First-principles data

(110) surface of Pbcn Hf$_{0.5}$Zr$_{0.5}$O$_2$, with water at a chemical potential of -1.0 eV from a free molecule's energy at 0 K, lowest termination found; r²SCAN+rVV10 (remark: this method missed its lab check); surface formation energy 0.90 J m⁻²